CuAgSr (I-4m2) by PET-MAD-S 1.6 (machine-learned potential) -> B0 49 GPa
CoCr3Nb2 (R-3m), Cr_Co×, 24-atom cell by HISS -> density of states N(E) averaged over approximately EF ± 0.4 eV 0.629 states/eV per atom
barium thiosilicate (P2_1/m), Ga_Si, 1 in 4 by LDA -> calculated largest gap near EF 2.577 eV, calculated gap between the highest occupied and lowest unoccupied levels 0.000 eV
InSc4YN6 (P3m1), Zr_Sc (site 3 of 4), 1 in 12 by HSE06 -> calculated largest gap near EF 1.185 eV, calculated gap between the highest occupied and lowest unoccupied levels 0.000 eV
GaPt3Fe (C2/c), (010) surface, 7.2 Å film by r2SCAN (remark: doubtful) -> density of states N(E) averaged over approximately EF ± 0.2 eV 0.762 states/eV per atom, spin polarization P close to the Fermi level -57.33 %
ScSbTe3 (Pnma), (010) surface, 4.2 Å film by BEEF-vdW -> electron affinity χ 4.50 eV
ZnC4H2O4 (C2/c) by PBEsol -> length of lattice vector a 7.198 Å, cell parameter along the b axis 6.558 Å, lattice constant c 13.35 Å, lattice angle β of the conventional cell 96.59 deg
Cu3Zr (C2/m), Cu_Zr× (20-fold site), 36-atom cell, Zr-rich by PBEsol -> defect formation enthalpy ΔHf 1.80 eV
Ga3SeS2 (Cm) by rVV10 -> formation energy -0.68 eV/atom
CdNa2STe (P3m1), (11-20) surface, 4.6 Å film by r²SCAN+SOC -> VBM depth below vacuum 4.55 eV
Li8Rh4AlGa3 (P-43m) by SCAN+rVV10 (remark: doubtful: the cell isn't fully relaxed) -> calculated Eg 0.00 eV
zinc metastannate (R32) by DD-r²SCANH -> calculated largest gap near EF 4.024 eV, calculated gap between the highest occupied and lowest unoccupied levels 4.024 eV; vs measured: ZnSnO3 (phase not stated): band gap = 3.5 eV (1e+20 carriers per cm³)
SrLaAgSTe2 (Cmcm), (010) surface, 14.4 Å film by r2SCAN -> VBM depth below vacuum 3.96 eV
rhombohedral BiFeO3 (R3c), Pd substituting for Fe, 1 in 6 by DD-RSH-CAM -> calculated gap between the highest occupied and lowest unoccupied levels 0.000 eV, net magnetic moment of the simulation cell (spin only) 4 μB, largest single-site spin moment (m_max) 4.337 μB
Al9NiMo2 (P1), V_Al× (site 4 of 5), 36-atom cell, from the pure elements by PBEsol -> defect formation enthalpy ΔHf 1.85 eV
Ga2Zn2Pt2Mg (R-3m) by r2SCAN -> length of lattice vector a 4.330 Å, lattice constant c 20.54 Å, calculated density 10.23 g/cc, mean NN distance 2.556 Å, shortest interatomic distance d_min 2.506 Å
PtSn2S6 (C2/m), ultrathin sheet, 1 layer by rVV10 -> direction-averaged hole mass mh (harmonic mean) 0.533 m0
HgCd4SSe4 (Imm2), Se_i×, 30-atom cell by HISS -> calculated largest gap near EF 1.563 eV, calculated gap between the highest occupied and lowest unoccupied levels 1.563 eV
Hf4ZrC5 (I4/m) by SG4 -> density of states N(E) averaged over approximately EF ± 0.2 eV 0.138 states/eV per atom
AuPt (P4/nmm) by HSE06 (remark: doubtful: it includes the strain energy of another functional's geometry) -> formation energy 0.03 eV/atom
LaNa3Cl6 (R-3), (11-20) surface, 14.0 Å film by HLE17 -> electron affinity χ 6.64 eV
Zr2RuZn3 (R-3m), neutral Zr-on-Zn antisite, 24-atom cell, from the pure elements by LDA (remark: doubtful: it includes the strain energy of another functional's geometry) -> defect formation enthalpy ΔHf 0.22 eV
SnZnYb (P6_3mc), (10-10) surface, 15.9 Å film by r2SCAN (remark: doubtful) -> specific surface energy 1.27 J m⁻²
BiCs2F6 (Fm-3m), (111) surface, 10.7 Å film by mBEEF -> work function φ 5.87 eV